## In adatom on freestanding monolayer 1T-HfSe2
HSE06 hybrid DFT results
remark: a carrier spreads over the cell; such sites, shapes and spins missed their lab check
net spin moment (charge 0): 1 μB
distance from the In atom to its nearest neighbour, Se (charge 0): 3.04 Å
height of the In atom above the sheet's outer atomic plane (charge 0): 2.14 Å
Bader charge of the In atom (charge 0): 0.70 e